Computed values

Crystal & Space group & Case & Method & Remark & Result \\
\hline
monoclinic HfO2 & - & chromium incorporated on the hafnium sublattice (CrHf), charge +2, spin 1, about C1 symmetry, nucleus: O with 3 Hf at 2.15 to 2.20 Å and 1 O at 2.38 Å, 2.96 Å from the atom with the most spin & PBEsol on HSE06 geometries & a lower, rearranged state exists; not a gapped ground state in this method & ¹⁷O isotropic hyperfine coupling constant -12.7 MHz; ¹⁷O anisotropic hfi parameter (A∥ − a)/2 -42.8 MHz; ¹⁷O quadrupole coupling constant -7.77 MHz; net spin within the atom's Voronoi cell 0.553 electrons \\
N vacancy near the interface of Si3N4 deposited on the polar faces of Al0.25Ga0.75N & - & 1.8 Å into the amorphous Si3N4 from interface 2, the N face, (000-1), of Al0.25Ga0.75N against Si3N4, at a site bonded to 3 Si, Fermi level at the VBM of Al0.25Ga0.75N, against N2 molecules & r²SCAN & one site in one model; not checked against measurements & defect formation energy in charge state +3 -0.87 eV; defect formation energy in charge state +2 -0.26 eV; defect formation energy in charge state +1 1.07 eV; defect formation energy in charge state -1 5.03 eV \\
NH2* → NH* + H* on Ni/Si-terminated NiSi(111) & - & - & r2SCAN+rVV10//rev-vdW-DF2 & not checked against measurements & reaction energy with each species adsorbed separately -0.29 eV \\
bare Cu(111) slab & - & bis(ethylcyclopentadienyl)ruthenium adsorbed on a full inhibitor layer of pivalic acid (bound by tBuCOOH → C5H9O2* + ½ H2; 3.4 per nm²), 1.48 nm² cell & rev-vdW-DF2//r2SCAN+rVV10 & not checked against measurements & E_ads of the molecule (negative = bound) -0.49 eV \\
Ta & Im-3m, cubic & in hydrostatic tension & RPBE & - & σ_hyd (tensile, mean linear strain 0.8%) 4.28 GPa; σ_hyd (tensile, mean linear strain 2%) 9.96 GPa; σ_hyd (tensile, mean linear strain 4%) 17.7 GPa; σ_hyd (tensile, mean linear strain 6%) 23.5 GPa \\
hydrogenated amorphous silicon carbonitride (SiCN:H) with 39% H (modelled as Si36N22C28H54) & - & reaction Si-CH3 + H2S → Si-SH + CH4 of one molecule with one Si-CH3 bond, at one 1.87 Å bond picked for a low product, with the attacked Si bonded to 2 N and 2 C, and the leaving C to 3 H and 1 Si at angles of 109°, 110° and 114° to the bond, at the transition state & r2SCAN+rVV10 & the glass is a bond-switching model; other bonds change too & wavenumber of the imaginary mode with the remaining glass immobilised 893 cm-1; distance between the attacked Si and the leaving C 2.37 Å; Si···S separation of the attacked centre and the guest molecule's S 3.81 Å; distance of the transferred hydrogen atom from the molecule's sulfur atom 1.79 Å; r(leaving C···transferred H) 1.31 Å \\
Cu_4/H:Ge(100)-(2×1), each dimer atom singly H-capped & - & lowest flat-lying form & r2SCAN+rVV10 & may include a change of the surface itself; the flat form isn't level & shortest Cu-Cu internuclear distance in the cluster 2.32 Å; shortest interatomic distance to H in the surface 1.64 Å; Q_Bader of the cluster 0.14 e; net Hirshfeld spin moment of the cluster 0.0 Bohr magnetons; E_adh (vs. isolated cluster at its as-adsorbed geometry, positive if bound) 4.82 eV \\
loss of one H atom from adsorbed CH3C(CH2)NH to the surface, forming CH3C(CH2)N* and H*, on Si-terminated NiSi2(111) & - & - & harmonic transition-state theory on r2SCAN+rVV10//rev-vdW-DF2 & the same calculation in rev-vdW-DF2 missed its lab check on barriers & base-10 logarithm of the forward reaction rate constant in s⁻¹ at 200 °C 0.9; base-10 logarithm of the forward reaction rate constant in s⁻¹ at 300 °C 3.0; base-10 logarithm of the forward reaction rate constant in s⁻¹ at 400 °C 4.4; log₁₀(k_−1/s⁻¹), reverse step, per site with θ = 1 for each reacting adsorbate, T = 300 °C 2.8 \\